First-principles data

Fe_Ga accompanied by added H near the interface of an a-SiO2 layer on a-InGaZnO4 (model #2) (within non-crystalline InGaZnO4, 4.1 Å from interface no. 1) was studied in r²SCAN (remark: one site in one model; not checked against measurements), where its Eb(H) at constant q = +1 (vs. free H atom, Eb > 0 means bound) equals 4.09 eV, its hydrogen binding energy (positive when bound, relative to the free atom) for a midgap Fermi level in amorphous InGaZnO4 equals 3.87 eV and its binding energy of H relative to a free H atom (positive if bound), Fermi level at the CBM of amorphous InGaZnO4 equals 3.12 eV.